Simulation summary

r2SCAN with HSE06 band edges run on CoIn3/GaN(10-10) Schottky junction (remark: this method failed its lab check) finished: Schottky barrier Φ_n = 1.07 eV, Schottky barrier Φ_p = 2.08 eV
r2SCAN with HSE06 band edges run on Cd/H-terminated diamond(110) Schottky junction (remark: this method failed its lab check) finished: Schottky barrier Φ_n = 4.85 eV, Schottky barrier Φ_p = 0.45 eV
r2SCAN with hybrid band edges run on amorphous Be2Nd2O5 on GaN (remark: a learned potential made the glass; this method failed a lab check: barrier for electrons; 4f levels left out) finished: CBM of Be2Nd2O5 relative to GaN = 1.616 eV
r2SCAN with HSE06 band edges run on Co2Si/3C-SiC(110) Schottky junction (remark: this method failed its lab check) finished: Schottky barrier Φ_n = 0.57 eV, Schottky barrier Φ_p = 1.66 eV